Formula & Space group & Method & Remark & E_form [eV per atom] \\
\hline
CsNaPH & P3m1 & TM & doubtful: it includes the strain energy of another functional's geometry & -0.37 \\